NiCuIn [P3m1], (11-20) surface, 8.4 Å film; DFT (LDA); mean distance to the nearest neighbour 2.494 Å; distance between the film's outermost nuclei 7.112 Å; shortest distance between two atoms 2.418 Å
RuIr [P-6m2], (11-20) surface, 4.1 Å film; DFT (PBEsol); mean distance to the nearest neighbour 2.470 Å; distance between the film's outermost nuclei 2.480 Å; shortest distance between two atoms 2.437 Å
(0001) beta-germanium nitride surface, d<sub>slab</sub> = 4.6 Å; DFT (PBEsol); mean distance to the nearest neighbour 1.788 Å; distance between the film's outermost nuclei 3.838 Å; shortest distance between two atoms 1.731 Å
(1 1 0) ordered Mg<sub>0.6</sub>Zn<sub>0.4</sub>O surface [I4/mmm], d<sub>slab</sub> = 6.4 Å; DFT (PBE); mean distance to the nearest neighbour 2.123 Å; distance between the film's outermost nuclei 4.407 Å; shortest distance between two atoms 2.093 Å